Computed values

3C-carborundum [F4̄3m], complex of boron on the silicon site and a carbon-on-silicon antisite, lowest-energy configuration for each charge state | DD-r²SCAN (remark: not checked against measurements) | V_rel (q = 0): -13.2 Å³ | (dE_f/dε_∥)_min over orientations, (001) biaxial strain, tension positive, q = 0: 219 meV/% | max. slope of formation energy vs. (001) biaxial tensile strain across orientational variants of the defect, charge 0: 281 meV/% | rate of change of the formation energy with uniaxial-stress tensile strain along [110], q = 0, lowest value over orientations: 69 meV/% | highest slope of formation energy vs. tensile strain among defect orientations, uniaxial stress along [110], charge 0: 181 meV/%